First-principles data

At the rev-vdW-DF2 level, the transition state for F penetration into the W(110) surface (most weakly bound F adatom at a coverage of 10.5 atoms/nm² (6 per cell), the rest remaining adsorbed, between its most stable surface site and its most stable subsurface site within 2.15 Å of the surface) (remark: the saddle leads to a state with another adatom moved) shows a ν⊥(F) (lower of two modes perpendicular to the path, fixed host) of 409 cm⁻¹ and a larger of the two fluorine normal-mode frequencies transverse to the reaction path with the host immobilized of 551 cm⁻¹.